crystal & symmetry & system & method & remark & specific surface energy [J m-2] \\
\hline
LaPd2In2 & P21/m & (012) surface & r²SCAN & - & 1.08 \\
(110)-oriented CsLa2CuSe4 surface & Cmcm & - & r²SCAN+rVV10 & - & 0.61 \\
MgZn3Te4 & P-43m & (331) surface & r²SCAN+rVV10 & - & 0.54 \\
TiReB & Cmcm & (131) surface & r²SCAN & - & 3.42 \\
(30-2)-oriented CdAl4P4Se surface & Cm & - & r²SCAN+rVV10 & - & 0.99 \\
(210)-oriented CaMgSi surface & Pnma & - & GGA-PBEsol & - & 0.94 \\
(001)-oriented Te2O3F2 surface & P-1 & - & r²SCAN+D4 & - & 0.26 \\
(102)-oriented Ba2CdTe3 surface & Pnma & - & r²SCAN+rVV10 & - & 0.56 \\
Cd3BeSe4 & P-43m & (110) surface & r²SCAN+rVV10 & - & 0.49 \\
(11-1)-oriented Hf3TiN surface & C2/m & - & r²SCAN & - & 1.91 \\
(21-31)-oriented Co4Ga3Ge surface & R3 & - & r²SCAN & - & 1.55 \\
(101)-oriented NiIrGe2 surface & P21/m & spin-paired calculation & r²SCAN & - & 1.57 \\
(01-12)-oriented corundum-type In2O3 surface & R-3c & - & r²SCAN & - & 1.32 \\
(100)-oriented Cu6Al5 surface & Cmm2 & - & r²SCAN & - & 1.37 \\
(100)-oriented alpha-La2W2O9 surface & - & - & r²SCAN & - & 0.61 \\
(11-2)-oriented AgHgBr3 surface & P21/m & - & r²SCAN+D4 & perhaps lowered by a distortion & 0.19 \\
(011)-oriented Zr2AlSi2 surface & Immm & - & r²SCAN & - & 1.51 \\
(211)-oriented Cu3AlS4 surface & I-42m & - & r²SCAN & - & 0.68 \\
La3VO6 & Cmc21 & (221) surface & r²SCAN+U+rVV10 & - & 0.97 \\
(210)-oriented Pb3Ge surface & P-4m2 & - & r²SCAN+rVV10 & - & 0.35 \\
(10-13)-oriented LiNiBi2 surface & P-3m1 & spin-paired calculation & r²SCAN & - & 0.53 \\
(001)-oriented CoNb8Mo3O32 surface & P1 & - & r²SCAN & perhaps lowered by a distortion & 0.76 \\
HfVW & Imma & (031) surface & r²SCAN & - & 2.88 \\
BiGaO3 & R3c & (11-20) surface & r²SCAN+rVV10 & - & 1.34 \\
(11-1)-oriented Sr2Rh2Sb surface & C2/c & - & r²SCAN+rVV10 & - & 0.96 \\
(11-20)-oriented Cd3Te2S surface & P3m1 & - & r²SCAN+rVV10 & - & 0.35 \\
(111)-oriented CoNi3Si4 surface & Pm & spin-paired calculation & GGA-PBEsol & - & 2.11 \\
(021)-oriented Sr2HfS4 surface & Pbam & - & r²SCAN & - & 0.52 \\
(010)-oriented TiTa4W3 surface & Pmmm & - & r²SCAN & - & 2.88 \\
(211)-oriented TiMo2B2 surface & P4/mbm & - & r²SCAN & - & 3.24 \\
alumotantite (AlTaO4) & - & (001) surface & r²SCAN & - & 1.36 \\
(11-1)-oriented Be8Cd8Sn16SbP31 surface & P1 & - & r²SCAN & may be polar & 0.81 \\